| Formula | Symmetry | Case | Theory | Remark | Result |
|---|---|---|---|---|---|
| Sr₄RhAg₂(110) | C2/m | 4.4-Å-thick slab | DFT (r2SCAN) | - | workfunction 2.35 eV |
| K2PdS2 | Cmc21 | (010) surface, 17.2 Å film | DFT-PBEsol | - | IP 3.14 eV |
| ScPtIn₂ | I4/mmm | - | SevenNet-0 (machine-learned potential) | doubtful: it relaxed to a cell whose proportions differ from the given one's by over 8% | K_0 72 GPa |
| cadmium(II) oxide (CdO) | Fm3̄m | Ge substituting for Cd, 1 in every 16 substituted | DFT (r2SCAN) | - | a-axis length 4.705 angstrom; mean distance between the dopant and its 6 nearest neighbours 1.961 angstrom; ΔV_atom/V_atom -0.046 % |
| Cr2Pt6B | Fm-3m | - | MACE-MPA-0 (machine-learned potential) | without LO-TO splitting | maximum zone-center phonon frequency (no LO-TO splitting) 605 cm-1 |
| Ca₂PtPdSn₄ | Amm2 | - | DFT (r2SCAN) | - | electronic DOS in a window of about ±0.4 eV centered on the Fermi energy 0.317 states/eV per atom |
| L12 TaCo3 | Pm-3m | Mo substituting for Ta, 1 in 8 | r²SCAN+rVV10 | - | electronic DOS in a window of about ±0.4 eV centered on the Fermi energy 0.793 states/eV per atom |
| Sc₄C₂F₃ | - | N substituting for C in a sheet, 1 in every 8 substituted | DFT (r2SCAN) | doubtful | workfunction 3.69 eV |
| CaAlB₃O₇ | Cmme | neutral missing Ca atom, 48 atoms per supercell, pure elements as reference | DFT (LDA) | doubtful: it includes the strain energy of another functional's geometry | formation energy 10.95 eV |
| TiCoSi | P6̄2m | Pt substituting for Si (next to 3 Co and 6 Ti), 1 in every 9 substituted | r²SCAN+SOC | doubtful: the average over energy may be far from the value at the Fermi level itself, and can even change the other way | electronic DOS in a window of about ±0.4 eV centered on the Fermi energy 0.670 states/eV per atom |
| TaCo | P6₃/mmc | neutral Ta antisite on the Co site, calculated in a cell of 36 atoms | DFT-PBEsol | - | electronic DOS in a window of about ±0.4 eV centered on the Fermi energy 1.085 states/eV per atom |
| orthorhombic silicon diphosphide | Pnma | free-standing 2D crystal, 3 monolayers | r²SCAN+D3(BJ) | - | energy of cleavage 0.38 J/m^2 |